Simulation summary

## triclinic C13H16N2O6 (space group P-1)
r2SCAN+rVV10 shifted to the HSE06 gap results
energy at which direct absorption first reaches 1 per micrometre: 4.56 eV
calculated absorption onset energy minus bandgap: 0.09 eV
energy at which direct absorption first reaches 10 per micrometre: 4.69 eV
α_dir(589 nm): 0.00 per μm
ideal solar cell efficiency for a 0.5 μm thick absorber with direct absorption only: 0.0 %

## Fe2(TeO3)Cl2 (space group P21/m)
r2SCAN+U+rVV10 shifted to the HSE06 gap results
energy at which direct absorption first reaches 1 per micrometre: 3.67 eV
calculated absorption onset energy minus bandgap: 0.42 eV
energy at which direct absorption first reaches 10 per micrometre: 4.52 eV
α_dir(589 nm): 0.00 per μm
ideal solar cell efficiency for a 0.5 μm thick absorber with direct absorption only: 0.9 %

## rhombohedral LaNa2RbBr6 (space group R3)
r2SCAN+rVV10 shifted to the HSE06 gap results
energy at which direct absorption first reaches 1 per micrometre: 5.78 eV
calculated absorption onset energy minus bandgap: 0.05 eV
energy at which direct absorption first reaches 10 per micrometre: 5.86 eV
α_dir(589 nm): 0.00 per μm
ideal solar cell efficiency for a 0.5 μm thick absorber with direct absorption only: 0.0 %

## triclinic C16H22Ce2O14P4 (space group P-1)
r2SCAN+rVV10 shifted to the HSE06 gap results
energy at which direct absorption first reaches 1 per micrometre: 5.97 eV
calculated absorption onset energy minus bandgap: 2.14 eV
energy at which direct absorption first reaches 10 per micrometre: 6.91 eV
α_dir(589 nm): 0.00 per μm
ideal solar cell efficiency for a 0.5 μm thick absorber with direct absorption only: 0.0 %

## BaCrThN4 (space group P21/m)
r2SCAN shifted to the HSE06 gap results
energy at which direct absorption first reaches 1 per micrometre: 2.93 eV
calculated absorption onset energy minus bandgap: 0.24 eV
energy at which direct absorption first reaches 10 per micrometre: 3.24 eV
α_dir(589 nm): 0.00 per μm
ideal solar cell efficiency for a 0.5 μm thick absorber with direct absorption only: 4.9 %

## monoclinic C12H8N4S (space group C2/c)
r2SCAN+rVV10 shifted to the HSE06 gap results
energy at which direct absorption first reaches 1 per micrometre: 3.62 eV
calculated absorption onset energy minus bandgap: 0.06 eV
energy at which direct absorption first reaches 10 per micrometre: 3.65 eV
α_dir(589 nm): 0.00 per μm
ideal solar cell efficiency for a 0.5 μm thick absorber with direct absorption only: 0.8 %

## trigonal CrMgF6 (space group P312)
r2SCAN+U shifted to the HSE06 gap results
energy at which direct absorption first reaches 1 per micrometre: 3.21 eV
calculated absorption onset energy minus bandgap: 0.08 eV
energy at which direct absorption first reaches 10 per micrometre: 4.74 eV
α_dir(589 nm): 0.00 per μm
ideal solar cell efficiency for a 0.5 μm thick absorber with direct absorption only: 1.5 %

## orthorhombic CdYCsF6 (space group Imma)
r2SCAN shifted to the HSE06 gap results
energy at which direct absorption first reaches 1 per micrometre: 7.59 eV
calculated absorption onset energy minus bandgap: 1.22 eV
energy at which direct absorption first reaches 10 per micrometre: 8.07 eV
α_dir(589 nm): 0.00 per μm
ideal solar cell efficiency for a 0.5 μm thick absorber with direct absorption only: 0.0 %

## monoclinic CaSbO2Br (space group P2_1/m)
r2SCAN shifted to the HSE06 gap results
energy at which direct absorption first reaches 1 per micrometre: 4.74 eV
calculated absorption onset energy minus bandgap: 0.55 eV
energy at which direct absorption first reaches 10 per micrometre: 5.00 eV
α_dir(589 nm): 0.00 per μm
ideal solar cell efficiency for a 0.5 μm thick absorber with direct absorption only: 0.0 %

## monoclinic BiCsGeS4 (space group P2_1/c)
r2SCAN+rVV10 shifted to the HSE06 gap results
energy at which direct absorption first reaches 1 per micrometre: 2.90 eV
calculated absorption onset energy minus bandgap: 0.32 eV
energy at which direct absorption first reaches 10 per micrometre: 3.43 eV
α_dir(589 nm): 0.00 per μm
ideal solar cell efficiency for a 0.5 μm thick absorber with direct absorption only: 5.4 %

## monoclinic C12H11ClFeO (space group P2_1)
r2SCAN+rVV10 shifted to the HSE06 gap results
energy at which direct absorption first reaches 1 per micrometre: 4.00 eV
calculated absorption onset energy minus bandgap: 0.08 eV
energy at which direct absorption first reaches 10 per micrometre: 4.15 eV
α_dir(589 nm): 0.00 per μm
ideal solar cell efficiency for a 0.5 μm thick absorber with direct absorption only: 0.0 %

## monoclinic SrSiAs2O8 (space group C2/m)
r2SCAN shifted to the HSE06 gap results
energy at which direct absorption first reaches 1 per micrometre: 5.88 eV
calculated absorption onset energy minus bandgap: 0.32 eV
energy at which direct absorption first reaches 10 per micrometre: 6.99 eV
α_dir(589 nm): 0.00 per μm
ideal solar cell efficiency for a 0.5 μm thick absorber with direct absorption only: 0.0 %

## hexagonal Ti2MnBa3O9 (space group P6_3mc)
r2SCAN+U shifted to the HSE06 gap results
energy at which direct absorption first reaches 1 per micrometre: 3.89 eV
calculated absorption onset energy minus bandgap: 0.22 eV
energy at which direct absorption first reaches 10 per micrometre: 4.17 eV
α_dir(589 nm): 0.00 per μm
ideal solar cell efficiency for a 0.5 μm thick absorber with direct absorption only: 0.1 %

## Na5CrBr8 (space group Cmmm)
r2SCAN+U+rVV10 shifted to the HSE06 gap results
energy at which direct absorption first reaches 1 per micrometre: 3.45 eV
calculated absorption onset energy minus bandgap: 0.13 eV
energy at which direct absorption first reaches 10 per micrometre: 3.54 eV
α_dir(589 nm): 0.00 per μm
ideal solar cell efficiency for a 0.5 μm thick absorber with direct absorption only: 1.5 %

## rhombohedral CaTl3Rb3Cl8 (space group R-3m)
r2SCAN+rVV10 shifted to the HSE06 gap results
energy at which direct absorption first reaches 1 per micrometre: 5.07 eV
calculated absorption onset energy minus bandgap: 0.27 eV
energy at which direct absorption first reaches 10 per micrometre: 5.39 eV
α_dir(589 nm): 0.00 per μm
ideal solar cell efficiency for a 0.5 μm thick absorber with direct absorption only: 0.0 %

## monoclinic Al2MgBr8 (space group C2/c)
r2SCAN+rVV10 shifted to the HSE06 gap results
energy at which direct absorption first reaches 1 per micrometre: 5.35 eV
calculated absorption onset energy minus bandgap: 0.15 eV
energy at which direct absorption first reaches 10 per micrometre: 6.19 eV
α_dir(589 nm): 0.00 per μm
ideal solar cell efficiency for a 0.5 μm thick absorber with direct absorption only: 0.0 %

## Na2BaH4 (space group Cmcm)
r2SCAN+rVV10 shifted to the HSE06 gap results
energy at which direct absorption first reaches 1 per micrometre: 3.93 eV
calculated absorption onset energy minus bandgap: 0.01 eV
energy at which direct absorption first reaches 10 per micrometre: 4.84 eV
α_dir(589 nm): 0.00 per μm
ideal solar cell efficiency for a 0.5 μm thick absorber with direct absorption only: 0.1 %

## trigonal TiLaSbO6 (space group P-31c)
r2SCAN shifted to the HSE06 gap results
energy at which direct absorption first reaches 1 per micrometre: 5.09 eV
calculated absorption onset energy minus bandgap: 0.27 eV
energy at which direct absorption first reaches 10 per micrometre: 5.21 eV
α_dir(589 nm): 0.00 per μm
ideal solar cell efficiency for a 0.5 μm thick absorber with direct absorption only: 0.0 %

## SrPb2Br6 (space group C2/m)
r2SCAN shifted to the HSE06 gap with spin–orbit coupling results
energy at which direct absorption first reaches 1 per micrometre: 3.43 eV
calculated absorption onset energy minus bandgap: 0.14 eV
energy at which direct absorption first reaches 10 per micrometre: 3.72 eV
α_dir(589 nm): 0.00 per μm
ideal solar cell efficiency for a 0.5 μm thick absorber with direct absorption only: 1.4 %

## trigonal Rb2ZrAs2O8 (space group P-3)
r2SCAN shifted to the HSE06 gap results
energy at which direct absorption first reaches 1 per micrometre: 6.25 eV
calculated absorption onset energy minus bandgap: 0.13 eV
energy at which direct absorption first reaches 10 per micrometre: 6.68 eV
α_dir(589 nm): 0.00 per μm
ideal solar cell efficiency for a 0.5 μm thick absorber with direct absorption only: 0.0 %

## monoclinic NH4BAsO4F (space group Cc)
r2SCAN+rVV10 shifted to the HSE06 gap results
energy at which direct absorption first reaches 1 per micrometre: 7.15 eV
calculated absorption onset energy minus bandgap: 0.28 eV
energy at which direct absorption first reaches 10 per micrometre: 7.67 eV
α_dir(589 nm): 0.00 per μm
ideal solar cell efficiency for a 0.5 μm thick absorber with direct absorption only: 0.0 %

## orthorhombic AgNaK2Cl4 (space group Imma)
r2SCAN+rVV10 shifted to the HSE06 gap results
energy at which direct absorption first reaches 1 per micrometre: 5.54 eV
calculated absorption onset energy minus bandgap: 0.93 eV
energy at which direct absorption first reaches 10 per micrometre: 6.63 eV
α_dir(589 nm): 0.00 per μm
ideal solar cell efficiency for a 0.5 μm thick absorber with direct absorption only: 0.0 %

## tetragonal VK2Cl4F (space group P4/mmm)
r2SCAN+U+rVV10 shifted to the HSE06 gap results
energy at which direct absorption first reaches 1 per micrometre: 4.30 eV
calculated absorption onset energy minus bandgap: 1.10 eV
energy at which direct absorption first reaches 10 per micrometre: 4.65 eV
α_dir(589 nm): 0.00 per μm
ideal solar cell efficiency for a 0.5 μm thick absorber with direct absorption only: 0.0 %

## tetragonal barium manganese fluoride (space group I4_1/amd)
r2SCAN+U shifted to the HSE06 gap results
energy at which direct absorption first reaches 1 per micrometre: 6.25 eV
calculated absorption onset energy minus bandgap: 1.11 eV
energy at which direct absorption first reaches 10 per micrometre: 8.54 eV
α_dir(589 nm): 0.00 per μm
ideal solar cell efficiency for a 0.5 μm thick absorber with direct absorption only: 0.0 %

## rhombohedral NpHo6O12 (space group R-3)
r2SCAN shifted to the HSE06 gap results
remark: 4f levels left out
energy at which direct absorption first reaches 1 per micrometre: 4.29 eV
calculated absorption onset energy minus bandgap: 0.46 eV
energy at which direct absorption first reaches 10 per micrometre: 4.75 eV
α_dir(589 nm): 0.00 per μm
ideal solar cell efficiency for a 0.5 μm thick absorber with direct absorption only: 0.0 %

## monoclinic NpSr2K3O6 (space group C2/m)
r2SCAN shifted to the HSE06 gap results
energy at which direct absorption first reaches 1 per micrometre: 3.29 eV
calculated absorption onset energy minus bandgap: 0.18 eV
energy at which direct absorption first reaches 10 per micrometre: 5.50 eV
α_dir(589 nm): 0.00 per μm
ideal solar cell efficiency for a 0.5 μm thick absorber with direct absorption only: 1.1 %

## Na2LiVF6 (space group P21/c)
r2SCAN+U shifted to the HSE06 gap results
energy at which direct absorption first reaches 1 per micrometre: 6.06 eV
calculated absorption onset energy minus bandgap: 2.42 eV
energy at which direct absorption first reaches 10 per micrometre: 7.39 eV
α_dir(589 nm): 0.00 per μm
ideal solar cell efficiency for a 0.5 μm thick absorber with direct absorption only: 0.2 %

## orthorhombic C12H8CdN10S2 (space group Aea2)
r2SCAN+rVV10 shifted to the HSE06 gap results
energy at which direct absorption first reaches 1 per micrometre: 3.58 eV
calculated absorption onset energy minus bandgap: 0.33 eV
energy at which direct absorption first reaches 10 per micrometre: 4.78 eV
α_dir(589 nm): 0.00 per μm
ideal solar cell efficiency for a 0.5 μm thick absorber with direct absorption only: 1.1 %

## NaErSi2O6 (space group C2/c)
r2SCAN shifted to the HSE06 gap results
remark: 4f levels left out
energy at which direct absorption first reaches 1 per micrometre: 7.35 eV
calculated absorption onset energy minus bandgap: 0.56 eV
energy at which direct absorption first reaches 10 per micrometre: 8.23 eV
α_dir(589 nm): 0.00 per μm
ideal solar cell efficiency for a 0.5 μm thick absorber with direct absorption only: 0.0 %

## monoclinic GdVP2O8 (space group C2)
r2SCAN+U shifted to the HSE06 gap results
energy at which direct absorption first reaches 1 per micrometre: 4.99 eV
calculated absorption onset energy minus bandgap: 1.52 eV
energy at which direct absorption first reaches 10 per micrometre: 5.51 eV
α_dir(589 nm): 0.00 per μm
ideal solar cell efficiency for a 0.5 μm thick absorber with direct absorption only: 0.2 %

## orthorhombic Sr2AsO4Br (space group Pbcm)
r2SCAN shifted to the HSE06 gap results
energy at which direct absorption first reaches 1 per micrometre: 5.45 eV
calculated absorption onset energy minus bandgap: 0.27 eV
energy at which direct absorption first reaches 10 per micrometre: 6.50 eV
α_dir(589 nm): 0.00 per μm
ideal solar cell efficiency for a 0.5 μm thick absorber with direct absorption only: 0.0 %

## SeOF2 (space group Pca21)
r2SCAN+rVV10 shifted to the HSE06 gap results
energy at which direct absorption first reaches 1 per micrometre: 5.71 eV
calculated absorption onset energy minus bandgap: 0.21 eV
energy at which direct absorption first reaches 10 per micrometre: 5.99 eV
α_dir(589 nm): 0.00 per μm
ideal solar cell efficiency for a 0.5 μm thick absorber with direct absorption only: 0.0 %